CoZnNaH6 (P312, no. 149) | DFT-PBEsol | V/N: 9.0 Å^3/atom
Mn2BaNP (Cmcm, no. 63) | DFT-r2SCAN (remark: not the ground state; doubtful: it relaxed to a cell whose proportions differ from the given one's by over 8%) | V/N: 19.0 Å^3/atom